DFT results

gas-phase reaction HfCl4 + cyclo[CH2SiH2CH2SiH2] → Hf(CH2SiH2CH2SiH2Cl)Cl3, second reactant: a molecular model of a carbosilane ring of two Si; surface modeled: a low-k organosilicate | r²SCAN-D4//ωB97X-D3(BJ) (remark: not checked against measurements; another of the model's groups binds in the highest saddle, which may lie too low) | activation enthalpy at 298 K (from separated reactants, singlet path) 95.4 kJ/mol
the gas-phase protolysis MoO2Br2 + HCOOH → MoO2(HCOO)Br + HBr | ωB97M-V//ωB97X-D3(BJ) (remark: this method missed its lab check on activation energies) | activation enthalpy at 298 K (from separated reactants, singlet path) 34.2 kJ/mol
gas-phase reaction Si(CH3)3(OCH3) + Si(OH)(OSiH3)3 → Si(OH)(CH3)3 + Si(OCH3)(OSiH3)3, second reactant: a molecular model of a lone silanol; surface modeled: silica | PBE0-D3(BJ)//ωB97X-D3(BJ) (remark: not checked against measurements; part of the path wasn't followed, so the barrier may be higher) | activation enthalpy at 298 K (from separated reactants, singlet path) 67.0 kJ/mol
gas-phase reaction Ru(EtCp)Et(CO)2 + NH3 → Ru(EtCp)(NH2)(CO)2 + C2H6 | ωB97M(2)//PBE0-D3(BJ) (remark: not checked against measurements; the barrier from the reactants' complex may be much higher) | activation enthalpy at 298 K (one step, from separated reactants) 250.4 kJ/mol
vapor-phase oxidative addition (OA) step Rh(CH2CHCH2)(CO)2 + NH3 → RhH(CH2CHCH2)(NH2)(CO)2 | PBE0-D3(BJ)//ωB97X-D3(BJ) (remark: the same calculation in ωB97M-V missed its lab check on activation energies) | activation enthalpy at 298 K (from separated reactants, singlet path) 167.8 kJ/mol
gas-phase abstraction Co(tmeda)Cl2 + CH3 → Co(CH3N(CH3)CH2CHN(CH3)CH3)Cl2 + CH4, tmeda: tetramethylethylenediamine | ωB97M-V//ωB97X-D3(BJ) (remark: this method missed its lab check on activation energies; spin-contaminated) | activation enthalpy at 298 K (from separated reactants, triplet path) 41.2 kJ/mol
gas-phase reaction TiCp2(OiPr)2 → TiCp2H(OiPr) + Me2CO | ωB97M(2)//PBE0-D3(BJ) (remark: not checked against measurements) | activation enthalpy at 298 K (one step) 196.4 kJ/mol
gas-phase reaction SbH2Ph → SbH + C6H6 | r²SCAN-D4//PBE0-D3(BJ) (remark: not checked against measurements; the products need a change of spin) | activation enthalpy at 298 K (one step) 128.6 kJ/mol